Simulation summary

r2SCAN+U gives Mn4OF8 [#9] a hydrostatic pressure coefficient of the energy gap of -55.0 meV/GPa, a theoretical band-gap deformation potential dE_g/d ln V of 1.65 eV, a theoretical direct band gap deformation potential ∂E_g,dir/∂ln V of 1.65 eV, a normalized volume derivative of the magnetic moment, (V/M)(dM/dV) of 0.03 and a bulk modulus −V(∂P/∂V) of 29.9 GPa. HSE06 hybrid DFT predicts that ordered Y3PtTe1.5Se0.5 [#12] has a theoretical band-gap energy of 0.00 eV.